1. Ti3PtSi4 (Pm), +1.5% biaxial strain in the (010) plane: PBE electronic density of states near the Fermi level (within about 0.2 eV) 0.651 states/eV per atom, energy difference ΔE with respect to the unstrained lattice 4.106 meV per atom, avg. in-plane stress (+ = tension) 2.998 GPa
2. tetragonal CuRh2 (I4/mcm), +1% biaxial strain in the (100) plane: PBE volume per atom 13.9 A^3/atom